DFT results

## TlNiTi3O8 (No. 8)
DFT (r2SCAN) results
magnetization M: 0.0 μB/atom

## B2 LiAu, sheared by +1.5% between the [001] and [110] axes
DFT (PBEsol) results
DOS near EF (about ±0.2 eV): 0.249 states/eV per atom
ΔE vs. the undeformed cell: 0.534 meV atom⁻¹
σ_shear: 0.787 GPa

## CsHSO4 (No. 14), uniaxial strain ∥ [100]: -1.6%
SevenNet-0 (machine-learned potential) results
ΔE vs. the undeformed cell: 0.273 meV atom⁻¹
uniaxial stress (tension positive): -0.329 GPa

## BaCo2CO (Fmmm)
DFT (PBEsol) results
magnetization M: 0.0 μB/atom